DFT results

[rev-vdW-DF2] CHC(C)O adsorbed on Al/Ru-terminated RuAl(110) (remark: this method missed its lab check): formation energy E_f with respect to gaseous CH4, H2O and H2 = 4.29 eV
[optB88-vdW//rev-vdW-DF2] CH3CHI adsorbed on Ir(111) precovered with 11.6 F per nm², 1.03 nm² cell (remark: the same calculation in rev-vdW-DF2 missed its lab check on clean surfaces): formation energy E_f with respect to gaseous CH4, HI and H2 = -0.80 eV